Simulation summary

- tetragonal Pt4GaSn (P4/mmm, no. 123): MACE-MPA-0 (machine-learned potential) cell volume per atom 18.3 Å3/atom
- kieserite-type H2NiSeO5, neutral V_H defect, 36-atom cell, from the pure elements: HSE06 (remark: doubtful: it includes the strain energy of another functional's geometry) E_f 3.43 eV
- LaPd6Bi (P4/mmm), Ni substituting for Pd (next to 4 La and 8 Pd), 1 in 24: MACE-MPA-0 (machine-learned potential) energy of substitution 1.12 eV
- tetragonal Nb4O5 (P4_2/nmc, no. 137): PBEsol+DMFT largest screened d-shell local moment in the paramagnetic phase 0.072 μ_B, maximum equal-time d-shell moment 1.577 μ_B